Simulation summary

Formula & Case & Method & Remark & Change in electron barrier height upon doping [eV] \\
\hline
Sb impurity on the Si site at the interface between C54-phase TiSi2(010) and Si(001) & 1.35×10¹⁴ atoms/cm² & DFT (r2SCAN) & an idealized interface; this method failed its lab check & -0.10 \\
Ga in place of Ge or Si at the interface of C49-TiSi2(010) on Si0.5Ge0.5(001) & 0.81×10¹⁴ per cm² & DFT (r2SCAN) & a nearly equal site gives another shift; the Fermi level reaches a band edge; an idealized interface; this method failed its lab check & 0.10 \\